Simulation summary

BaSrZrTiO6 (space group F-43m) by LDA (remark: doubtful: it includes the strain energy of another functional's geometry) → enthalpy of mixing ΔH_mix from the Fm-3m end members BaSrTi2O6 and BaSrZr2O6 -2.339 meV/atom